Simulation summary

RuSi (Pm-3m), free-standing 0.42 nm thick (111) film, 5 atomic layers, both faces Si-terminated by r2SCAN meta-GGA (remark: this method missed its lab check on elements' work functions) => work function 5.23 eV
Mo (Im-3m), free-standing 0.73 nm thick (111) film, 8 atomic layers by PBEsol on rescaled r2SCAN geometries (remark: this method missed its lab check on elements' work functions) => work function 4.19 eV
(CH3)3CN-covered Al-terminated Al3Ta(110), simulation cell of 1.86 nm² in the surface plane by rev-vdW-DF2 => work function (0.5 per nm²) 3.79 eV, mean Bader charge per adsorbate (0.5 per nm²) -1.56 e, work function (1.1 per nm²) 3.60 eV, mean Bader charge per adsorbate (1.1 per nm²) -1.56 e, work function (1.6 per nm²) 3.44 eV, work function (2.2 per nm²) 3.26 eV
bare TiN(100), full inhibitor layer of trichloro(propyl)silane (bound by Si(nPr)Cl3 → SiC3H7Cl2* + Cl*), 1.78 nm² cell, 1.7 molecules per nm² by r2SCAN+rVV10 (remark: its electronic state is in doubt) => work function 4.28 eV
N(CH3)2-covered Si-terminated Mo3Si(110), simulation cell of 1.35 nm² in the surface plane by rev-vdW-DF2 => work function (0.7 per nm²) 4.25 eV, mean Bader charge per adsorbate (0.7 per nm²) -0.68 e, work function (1.5 per nm²) 3.91 eV, mean Bader charge per adsorbate (1.5 per nm²) -0.70 e, work function (2.2 per nm²) 3.63 eV, mean Bader charge per adsorbate (2.2 per nm²) -0.71 e
OH-covered Si-terminated CoSi2(111), simulation cell of 1.12 nm² in the surface plane by rev-vdW-DF2 (remark: the surface itself rearranges; lies above a mixture of thinner and denser layers in rev-vdW-DF2; may be far too high, as forms that rebuild the surface were set aside) => work function (16.1 per nm²) 4.46 eV, mean Bader charge per adsorbate (16.1 per nm²) -0.79 e
C2H5* on Rh(111), simulation cell of 1.01 nm² in the surface plane by rev-vdW-DF2 => work function (4.0 per nm²) 4.44 eV, mean Bader charge per adsorbate (4.0 per nm²) -0.12 e, work function (5.0 per nm²) 4.33 eV, mean Bader charge per adsorbate (5.0 per nm²) -0.13 e, work function (6.0 per nm²) 4.03 eV, mean Bader charge per adsorbate (6.0 per nm²) -0.15 e
adsorbed layer of N,N'-dimethylacetamidinate (Me-amd) ligands on cobalt (0001), 1.33 nm² cell, Me-amd: N,N'-dimethylacetamidinate by rev-vdW-DF2 => work function (0.8 per nm²) 4.09 eV, mean Bader charge per adsorbate (0.8 per nm²) -0.44 e, work function (1.5 per nm²) 3.41 eV, mean Bader charge per adsorbate (1.5 per nm²) -0.50 e, work function (2.3 per nm²) 2.95 eV, mean Bader charge per adsorbate (2.3 per nm²) -0.54 e